Computed values

Within r2SCAN+rVV10, amorphous Si68Ba16Al10P6 oxide (remark: a learned potential made the glass) is found to have an electronic dielectric constant of 2.42 and a static dielectric constant of 5.98.

glassy Hf0.67Lu0.18Ta0.09La0.06O1.925 was studied in r2SCAN+rVV10 (remark: a learned potential made the glass), where its electronic dielectric constant equals 4.30 and its static dielectric constant equals 20.8.